First-principles data

When an unsupported 8-cation-layer (101) slab cleaved from ferroelectric o-ZrO2 (Pca21) (polar axis ∥ c, double-sided NH3 adsorption at 3 per 37 Å² per face) is calculated with r2SCAN+rVV10 (remark: not checked against measurements; it may have no barrier to the lower form; only metastable), the average bond distance in metal layer 7 counting from the positively polarised surface is 2.131 Å and the average bond distance in metal layer 8 counting from the positively polarised surface is 2.160 Å.
When an m-Hf0.5Zr0.5O2 (110) slab in vacuum (P21/c, 16 cation layers) (alternating Hf/Zr atomic layers, clean surfaces) is calculated with r2SCAN+rVV10 (remark: not checked against measurements), the bond length averaged over cation layer 7 counting inward from the surface with the higher vacuum level E_vac is 2.134 Å, the bond length averaged over cation layer 8 counting inward from the surface with the higher vacuum level E_vac is 2.134 Å, the bond length averaged over cation layer 9 counting inward from the surface with the higher vacuum level E_vac is 2.134 Å, the bond length averaged over cation layer 10 counting inward from the surface with the higher vacuum level E_vac is 2.134 Å, the bond length averaged over cation layer 11 counting inward from the surface with the higher vacuum level E_vac is 2.134 Å and the bond length averaged over cation layer 12 counting inward from the surface with the higher vacuum level E_vac is 2.133 Å.
When an m-HfO2 (-101) slab in vacuum (P21/c, 8 cation layers) (each surface carrying 1 added NH3 per 35 Å²) is calculated with r2SCAN+rVV10 (remark: not checked against measurements; sensitive to the arrangement of H), the bond length averaged over cation layer 7 counting inward from the surface with the higher vacuum level E_vac is 2.123 Å and the bond length averaged over cation layer 8 counting inward from the surface with the higher vacuum level E_vac is 2.111 Å.